DFT results

compound, symmetry, case, method, result
monoclinic ZrO2, P21/c, "(010) surface, 7.9 Å film", revPBE, ionization potential 3.65 eV
MnCo3, P4/mmm, "(110)-oriented surface, t_film = 3.9 Å", DFT-PBEsol, surface energy 2.53 J/m2
InGaAlP3, Imm2, "(010)-oriented surface, t_film = 6.0 Å", SevenNet-l3i5 (machine-learned potential), surface energy 0.76 J/m2
Si5GeN8, Pm, "neutral Ge interstitial, 28-atom cell, from the pure elements", MACE-MPA-0 (machine-learned potential), formation energy 4.06 eV
In3Ga3S2Se4, Cm, "2D sheet, number of layers: 2", HSE06@PBE, calculated band gap 1.82 eV
Sc2GaN3, P-3m1, -, DFT-PBEsol, calculated smallest direct gap 1.953 eV
HfZrC2, R-3m, "neutral zirconium monovacancy, 28-atom supercell, referenced to the pure elements", DFT-r2SCAN, formation energy 9.60 eV
MgScGaO4, R3m, -, DFT-r2SCAN, calculated band gap 3.87 eV